Task: estimate the PBE result for BiInH6 (I4/mmm).
Answer: average DOS within approximately ±0.4 eV of the Fermi level 0.109 states/eV per atom

Q: What does PBE+D3(BJ) give for InB7N8 (P-6m2) (remark: doubtful)?
A: The average DOS within approximately ±0.4 eV of the Fermi level is 0.060 states/eV per atom.

Q: What does PBEsol give for Ta2NbCo9 (P4/mmm) (at 15 GPa)?
A: The average DOS within approximately ±0.4 eV of the Fermi level is 0.968 states/eV per atom.

Task: estimate the PBEsol result for tetragonal Ruddlesden–Popper La4Ni3O10 (+1.6% biaxial strain in the (001) plane, other dimensions held).
Answer: average DOS within approximately ±0.4 eV of the Fermi level 0.251 states/eV per atom, elastic strain energy 6.859 meV/atom and mean in-plane stress (negative in compression) 6.169 GPa

Task: estimate the PBE+D3(BJ) result for VSnS4 (P2/m) (+0.75% biaxial strain in the (100) plane) (remark: not the ground state).
Answer: average DOS within approximately ±0.4 eV of the Fermi level 0.522 states/eV per atom, largest atomic spin magnetic moment 0.806 Bohr magnetons, elastic strain energy 1.090 meV/atom and mean in-plane stress (negative in compression) 1.097 GPa

Q: What does PBEsol give for C5Si7 (P3m1) (at 6 GPa) (remark: doubtful: the k-mesh, or the interpolation on it, may be too coarse)?
A: The average DOS within approximately ±0.4 eV of the Fermi level is 0.215 states/eV per atom.

Task: estimate the PBEsol result for MnCoP (Pnma) (-1% biaxial strain in the (100) plane).
Answer: average DOS within approximately ±0.4 eV of the Fermi level 0.524 states/eV per atom, spin polarization near the Fermi level -12.13 %, largest atomic spin magnetic moment 2.466 Bohr magnetons, elastic strain energy 2.918 meV/atom and mean in-plane stress (negative in compression) -4.419 GPa

Task: estimate the LAK result for HfMoCN (P-6).
Answer: average DOS within approximately ±0.4 eV of the Fermi level 0.279 states/eV per atom

Task: estimate the PBEsol result for ordered Fe2As0.5P0.5 (P4mm) (+2.4% biaxial strain in the (001) plane).
Answer: average DOS within approximately ±0.4 eV of the Fermi level 1.000 states/eV per atom, largest atomic spin magnetic moment 2.146 Bohr magnetons and mean in-plane stress (negative in compression) 5.833 GPa

Task: estimate the PBE result for TaMo5N6 (C2/m) (+2% biaxial strain in the (001) plane).
Answer: average DOS within approximately ±0.4 eV of the Fermi level 0.420 states/eV per atom

Task: estimate the r2SCAN result for pentlandite Co9S8 (+2% biaxial strain in the (001) plane, other dimensions held).
Answer: average DOS within approximately ±0.4 eV of the Fermi level 0.460 states/eV per atom, elastic strain energy 10.17 meV/atom and mean in-plane stress (negative in compression) 5.958 GPa

Q: What does PBEsol give for V2HfMoO8 (Cmmm)?
A: The average DOS within approximately ±0.4 eV of the Fermi level is 0.498 states/eV per atom, the spin polarization near the Fermi level is 75.28 % and the largest atomic spin magnetic moment is 1.319 Bohr magnetons.

Task: estimate the PBEsol result for Pt5B4 (P63/mmc) (on the lattice of Rh5B4).
Answer: average DOS within approximately ±0.4 eV of the Fermi level 0.378 states/eV per atom

Q: What does optB86b-vdW give for V3PdCd8 (P4/mmm) (remark: not the ground state)?
A: The average DOS within approximately ±0.4 eV of the Fermi level is 0.847 states/eV per atom, the spin polarization near the Fermi level is 25.64 % and the largest atomic spin magnetic moment is 2.450 Bohr magnetons.

Task: estimate the PBE result for NiAs-type CrTe (P63/mmc) (no spin).
Answer: average DOS within approximately ±0.4 eV of the Fermi level 1.035 states/eV per atom

Task: estimate the PBEsol result for NbNi9Ga2 (P4/mmm) (+1% biaxial strain in the (001) plane) (remark: doubtful: the average over energy may be far from the value at the Fermi level itself, and can even change the other way).
Answer: average DOS within approximately ±0.4 eV of the Fermi level 0.543 states/eV per atom